Calculations on a surface Zn atom (bonded to 3 O and 2 F; 1.4 Å below the adsorbate-free surface's top heavy atom) beside intact adsorbed EtSH on fluorinated wurtzite ZnO(10-10), with 11.9 F per nm² (coverage 0.75 per nm²) with HSE06 ΔSCF on r²SCAN+rVV10 geometries (remark: its lab check passed, but had no case like this; the surface is metastable, as it has a lower form; its calibration, in a metal, may not carry over; a bond of the surface opens) yield a Zn 2p3/2 BE (vs. E_vac of the adsorbate-free surface, one-point calibration to experiment) of 1028.26 eV.